Q: What does DD-PBE0 on HSE06 geometries give for substitutional S on the O site (SO) in monoclinic hafnium dioxide [P2_1/c] (charge +3, spin 1/2, on the O site with 3 Hf at a mean 2.08 Å, about C1 symmetry, nucleus: Hf with 6 O at 2.01 to 2.29 Å and 1 S at 2.49 Å, 2.49 Å from the atom with the most spin) (remark: this charge is never the stable one; the isotropic part lacks core polarization)?
A: The ¹⁷⁷Hf isotropic hyperfine parameter a_iso is -8.78 MHz and the ¹⁷⁷Hf dipolar HFC A_dip (A∥ = A_iso + 2A_dip) is -0.89 MHz.